CsRbMgCdP2 [Pmm2] by r²SCAN+D4+SOC → excess enthalpy over a mechanical mixture of P4mm CsRbMg$_{2}$P$_{2}$ and P4mm CsRbCd$_{2}$P$_{2}$ -6.068 meV atom⁻¹